{"compound": "Li5BiS4", "space_group": "Aem2", "method": "r2SCAN+rVV10", "total magnetic moment per atom [μ_B/atom]": 0.00}
{"compound": "BeGeS3", "space_group": "P21", "method": "r2SCAN", "total magnetic moment per atom [μ_B/atom]": 0.00}
{"compound": "NiMnSe3", "space_group": "P-3m1", "method": "r2SCAN+rVV10", "remark": "the magnetic order is undecided", "total magnetic moment per atom [μ_B/atom]": 0.66}
{"compound": "LuTiF6", "space_group": "Fm-3m", "method": "r2SCAN", "total magnetic moment per atom [μ_B/atom]": 0.00}
{"compound": "ZnIn2P2", "space_group": "P-6m2", "method": "r2SCAN+rVV10", "total magnetic moment per atom [μ_B/atom]": 0.00}
{"compound": "RbCuCoF7", "space_group": "Imma", "method": "r2SCAN+U", "total magnetic moment per atom [μ_B/atom]": 0.20}
{"compound": "LaAlGe", "space_group": "I41md", "method": "PBEsol", "total magnetic moment per atom [μ_B/atom]": 0.00}
{"compound": "Li4Ti4NbVF30", "space_group": "I41/a", "method": "r2SCAN+rVV10", "total magnetic moment per atom [μ_B/atom]": 0.00}